{"compound": "polar orthorhombic Hf0.5Zr0.5O2 (space group Pca2_1) with 3.12% of the cations replaced by Sr and 3.12% by W", "system": "stress-free, one Hf15Zr15SrWO64 SQS, monodomain, 1 = long axis, 3 = polarization direction with fluorite as the nonpolar reference", "method": "DFT-HSE06", "remark": "not checked against measurements", "e33 [C/m2]": -1.65, "e31 [C/m2]": -2.90, "e32 [C/m2]": -1.81, "e15 [C/m2]": -0.45, "e24 [C/m2]": 0.56}
{"compound": "HfO2:(Gd,F) in the polar Pca2₁ phase, 12.5% cation-site Gd and 6.25% anion-site F", "system": "stress-free, one Hf28Gd4O60F4 SQS, monodomain, 1 = long axis, 3 = polarization direction with fluorite as the nonpolar reference", "method": "DFT-HSE06", "remark": "not checked against measurements", "e33 [C/m2]": -1.07, "e31 [C/m2]": -1.38, "e32 [C/m2]": -1.11, "e15 [C/m2]": -0.22, "e24 [C/m2]": 0.55}
{"compound": "AlN (wurtzite, overall cation-site occupancy: Mg 25%, Hf 25%, adjacent basal planes filled with dopants in turn)", "system": "single-domain configuration, supercell of Al24Mg12Hf12N48, σ_ij = 0 for all components", "method": "DFT-r2SCAN", "remark": "not checked against measurements", "e33 [C/m2]": 1.43, "e31 [C/m2]": -0.47, "e15 [C/m2]": -0.39, "substrate-clamped piezoelectric coefficient (e31,f) [C/m2]": -1.15}
{"compound": "Hf0.25Zr0.75O2 (polar orthorhombic Pca2₁) doped with Al on 12.5% of the cation sublattice and charge-balanced by vacancies on 3.12% of O sites", "system": "stress-free, one Zr21Hf7Al4O62 SQS, monodomain, 1 = long axis, 3 = polarization direction with fluorite as the nonpolar reference", "method": "r²SCAN+rVV10", "remark": "not checked against measurements; a more distorted form of the stress-free polar phase is lower; functionals disagree widely", "e33 [C/m2]": -3.48}